Calculated properties

Within r2SCAN, P on O's site in monoclinic HfO2 (P21/c) (threefold O site, charge +1, P relaxed off the site, like an interstitial beside a vacancy) is found to have a distance r(P–O) to the nearest O (counting atoms neighbouring P or its initial position) of 1.77 Å, a stretching constant k(P–O) for the nearest O among atoms neighboring P or its starting site of 10.7 eV/Å², a P–Hf distance for the 2 nearest Hf atoms among the neighbors of P and of its initial site of 2.47 Å, a spring constant for stretching between phosphorus and each of the 2 closest hafnium atoms adjacent to it or to its initial position of 10.0 eV/Å², a 3rd shortest P–Hf distance, counting neighbors of P and of its unrelaxed position of 2.55 Å and a longitudinal spring constant between phosphorus and its 3rd nearest hafnium atom among the neighbors of its relaxed and initial positions of 6.6 eV/Å².

Substitutional P on the O site in tetragonal rutile stannic oxide (charge +3, P relaxed off the site, like an interstitial beside a vacancy) was studied in HSE06, where its 3rd shortest P–O distance, counting neighbors of P and of its unrelaxed position equals 3.73 Å and its longitudinal spring constant between phosphorus and its 3rd nearest oxygen atom among the neighbors of its relaxed and initial positions equals -0.7 eV/Å².